Simulation summary

Formula	Symmetry	Case	Functional	Remark	Result
Ac2Si3O9	I23	-	DFT-r2SCAN	-	V/N 11.9 Å³/atom
Pb2TiO3	P4/mmm	-	r2SCAN+U+rVV10	-	net spin moment 0.00 μ_B/atom
BaYCuFeO5	P4/nmm	(113) surface plane	r2SCAN+U	may be polar	surface energy γ 1.14 J/m²
YThCrCoSi4	Pmmn	-	DFT-r2SCAN	-	maximum magnetic moment on an individual atom 2.93 μB; μ0M 0.00 T; spin polarization ratio at the Fermi energy (absolute value) 0.00 %; energy gain of the FM state over the most stable alternative spin configuration -226 meV per magnetic atom